{"formula": "ordered ZnTe₀.₂₅S₀.₇₅", "sg": "Pmn2₁, No. 31", "xc": "strained cells' levels (r2SCAN, without spin-orbit coupling)", "deformation potential constant for holes [eV]": 2.2}
{"formula": "Sn₃PdBa", "sg": "I4mm, No. 107", "case": "spin-orbit: if heavy", "xc": "the Boltzmann equation for a metal (r2SCAN, scaled by Ziman's formula, with PBEsol's spin-orbit correction)", "phonon-limited resistivity at 77 K from the Ziman formula (r2SCAN, including any spin-orbit correction) [uOhm cm]": 4.35}
{"formula": "ordered CdTe₀.₂₅S₀.₇₅", "sg": "R3m, No. 160", "xc": "r2SCAN+rVV10", "theoretical density [g/cm^3]": 5.14, "energy relative to the most stable decomposition products [meV per atom]": 39, "E_coh [eV per atom]": 2.81}
{"formula": "ZnFeGaO4", "sg": "Imma", "xc": "r2SCAN", "theoretical density [g/cm^3]": 5.73, "energy relative to the most stable decomposition products [meV per atom]": 26, "E_coh [eV per atom]": 4.70}